Computed values

1. cubic Al2La5Pt3 (I2_13): a learned potential, quasi-harmonic to first order, on a structure that the potential relaxed and DFT didn't thermal expansion along c at 300 K by a learned potential 10.1 10⁻⁶/K
2. hexagonal Sn4Ti2Zr3 (P6_3/mcm): a learned potential, quasi-harmonic to first order, on a structure that the potential relaxed and DFT didn't thermal expansion along c at 300 K by a learned potential 9.7 10⁻⁶/K
3. columbite-type zinc metavanadate: a learned potential, quasi-harmonic to first order, on a structure that the potential relaxed and DFT didn't thermal expansion along c at 300 K by a learned potential 5.1 10⁻⁶/K
4. rhombohedral C2LuNb (R-3m): a learned potential, quasi-harmonic to first order, on a structure that the potential relaxed and DFT didn't thermal expansion along c at 300 K by a learned potential 6.9 10⁻⁶/K